| Formula | Symmetry | Theory | Remark | Result |
|---|---|---|---|---|
| lithium gold sulfide (Li<sub>8</sub>Au<sub>2</sub>S<sub>5</sub>) | #87 | r2SCAN | - | volume per atom 16.7 A^3/atom |
| SrCaGa2Al2 | P-6m2 | r2SCAN | - | bulk elastic modulus 47 GPa |
| sodium lanthanum iron oxide (NaLaFeO<sub>4</sub>) | #129 | r2SCAN+U+rVV10 | the magnetic order is undecided | net magnetic moment μ 0.57 μ_B/atom |
| lithium hafnium iodide (Li<sub>2</sub>HfI<sub>6</sub>) | #146 | r2SCAN+rVV10 | - | density 5.19 g/cm^3; E<sub>hull</sub> (compound itself excluded from the hull) 28 meV atom⁻¹; cohesive energy 3.25 eV atom⁻¹ |
| TaWS4 | Pmma | r2SCAN+rVV10 | - | volume per atom 18.8 A^3/atom |
| Eu(OH)Cl | P3m1 | r2SCAN+rVV10 | - | formation enthalpy -2.31 eV atom⁻¹ |
| intermetallic ThUHg<sub>6</sub> | #123 | PBE | - | maximum atomic magnetic moment μ<sub>max</sub> 2.78 Bohr magnetons; magnetisation μ<sub>0M</sub> 0.00 T; magnitude of the spin polarisation P at the Fermi energy 0.0 %; energetic preference for ferromagnetism over the lowest-lying alternative ordering 0.0 meV per magnetic atom |
| intermetallic YNi<sub>2</sub> | #191 | PBE | - | G 39 GPa; elastic modulus (E) 103 GPa |